First-principles data

Compound & Theory & Remark & Result \\
\hline
junction between GaAs and Zn$_{0.875}$Cd$_{0.125}$Se, coherently strained to (110)-oriented GaAs & HSE06 + spin-orbit coupling & this method failed a lab check: barrier for electrons & electron barrier from the first layer into the second -0.035 eV \\
junction between In$_{0.25}$Ga$_{0.75}$P and Al$_{0.8125}$Ga$_{0.1875}$As$_{0.3125}$P$_{0.6875}$, coherently strained to (001)-oriented AlAs$_{0.6875}$P$_{0.3125}$ & HSE06 + spin-orbit coupling & - & electron barrier from the first layer into the second -0.368 eV; hole barrier from the first layer into the second 0.275 eV; calculated first layer's gap 2.051 eV; calculated second layer's gap 1.958 eV \\